ωB97X-D3(BJ) gives the TS of the ligand exchange GeH2Cl2(g) + BH3(g) → GeH3Cl(g) + BH2Cl(g) (reaction path with 2S+1 = 1) a B···Cl separation in the nascent bond of 1.99 Å and a Mayer's bond order for the nascent boron-chlorine bond of 0.71.
ωB97X-D3(BJ) gives the pre-reactive complex for gas-phase ligand exchange between TaHCl4 and BH3 to form TaH2Cl3 and BH2Cl (spin singlet) a B–Cl distance (bond formed in the reaction) of 3.29 Å and a Mayer bond order of the new B–Cl bond made by the reaction of 0.00.
ωB97X-D3(BJ) gives the transition state of the gas-phase ligand exchange BCl3 + Si(CH3)3(N(CH3)2) → BCl2N(CH3)2 + SiCl(CH3)3 (reaction path with 2S+1 = 1) a breaking boron–chlorine bond distance of 2.01 Å, a bond order (Mayer) of the B–Cl bond undergoing cleavage of 0.71, a breaking silicon–nitrogen bond distance of 2.35 Å, a bond order (Mayer) of the Si–N bond undergoing cleavage of 0.37, a B···N separation in the nascent bond of 1.52 Å and a Mayer's bond order for the nascent boron-nitrogen bond of 0.95.